Simulation summary

According to RPBE against the same mixture relaxed again, La₅Ge₃ [P6₃/mcm] (compare: mixture) has a RPBE energy relative to the mixture of competing phases of 24 meV atom⁻¹.